Computed values

fluorinated α-Al2O3(0001) (5.1 terminal + 5.1 bridging F nm⁻²), recoil ejection of AlF from the surface, Al at z_top − 3.24 Å (z_top = highest atom), AlF kicked as one unit along the outward normal with its shared ligands, bonded to the surface via 5 Al-O and 2 F-Al, A = 1.37 nm², T = 0 K, 33.07 eV recoil, single trajectory, fragment = kicked atoms + ligands that went with them − any that came off / r2SCAN molecular dynamics / Δz(t = 37.67 fs) of the outgoing fragment 3.55 Å / Δz(t = 44.59 fs) of the outgoing fragment 4.02 Å / Δz(t = 53.11 fs) of the outgoing fragment 4.51 Å / Δz(t = 64.49 fs) of the outgoing fragment 5.04 Å / Δz(t = 78.71 fs) of the outgoing fragment 5.53 Å / Δz(t = 97.52 fs) of the outgoing fragment 6.01 Å
interstitial H near the interface of pseudomorphic Al0.5Ga0.5N on GaN(0001), 5.3 Å into the GaN from interface 1, the Ga face, (0001), of GaN against Al0.5Ga0.5N, bonded to 1 N at charge +1, bonded to 3 Ga at charge -1 / HISS (remark: one site in one model; a metastable level in HSE06; the same calculation in HSE06 missed its lab check) / thermodynamic charge transition level ε(0/-1) referenced to the GaN valence band maximum 2.43 eV
TiSi2(001) (Strukturbericht C54, clean surface), surface Ti atom (bonded to 8 Si, and to Si of the adsorbate; level with the adsorbate-free surface's top heavy atom; one of 2 alike) beside reacted SiCl2 (split into Si (on Si and Ti) and 2 × Cl (on Ti)), surface concentration Γ = 0.64 nm⁻² / r2SCAN ΔSCF on r2SCAN+rVV10 geometries (remark: its lab check passed, but had no case like this; the thin slab distorts; the surface is metastable, as it has a lower form; other products may be lower) / Ti 2p3/2 CLS relative to the substrate component 0.55 eV / Ti 2p3/2 BE shift from the substrate line (initial-state part only) 0.88 eV / final-state contribution to the Ti 2p3/2 core-level shift relative to the substrate peak -0.33 eV
gallium zinc oxide (amorphous, 5 Ga per 1 Zn), O atom (bonded to 3 Ga; 3.02 Å from the defect) at an O vacancy with one H 2.9 Å away (charge -1; as H on metal; the missing O was bonded to 3 Ga; the metals nearest to the vacant site are Ga at 1.6 Å, Ga at 1.6 Å, Ga at 2.1 Å, Ga at 3.4 Å and Ga at 3.4 Å) / r2SCAN meta-GGA (remark: not checked against measurements; a learned potential made the glass; metals trap two of the electrons; without the cell's charged background, about 0.2 eV higher per unit of positive charge; with the core hole its sign may differ) / initial-state contribution to the O 1s binding energy shift from the average over O atoms in the defect-free film -0.10 eV / initial-state O 1s core-level shift (CLS) from the same atom's binding energy in the pristine structure -0.47 eV
ScF3(100) at its fivefold site, reaction Sc* + 3 F* + 2 NMe3(g) → Sc vacancy + ScF3(NMe3)2(g) at a top Sc atom (originally bonded to 5 F), 1.62 nm² slab cell / HSE06-D3(BJ)//r2SCAN+rVV10 (remark: not checked against measurements; includes a rearrangement of the surface; the vacancy's form may be peculiar to r2SCAN+rVV10) / overall reaction energy per atom removed 3.04 eV
solid Zn(C13H22N)(Et) (C13H22N has SMILES Cc1c(C)c(CCN(C)C)[c-](C)c1C), crystalline molecular solid, P21/c symmetry, primitive-cell Z = 8 / rev-vdW-DF2 / mass density 1.287 g/cc / unique-axis length 20.308 Å
the gas-phase oxidative addition Ru(chd)(CO)2 + PH3 → RuH(PH2)(chd)(CO)2, chd: 1,3-cyclohexadiene / r2SCAN-D4//ωB97X-D3(BJ) (remark: the same calculation in ωB97M-V missed its lab check on transition metals' reaction enthalpies; a species has a lower, rearranged form; the path may end in a higher isomer of the product) / ΔH_rxn at 298 K -76.0 kJ/mol
CHF3 on NH-terminated θ-TaN(0001), a complete NH layer occupying the next N sites, undissociated, 1.12 molecules/nm² / r2SCAN+rVV10 (remark: an idealized termination) / closest-contact distance between adsorbate H and surface Ta atoms not bonded to each other 3.41 Å / largest C-F bond length change upon adsorption 0.006 Å / largest C-H bond length change upon adsorption 0.001 Å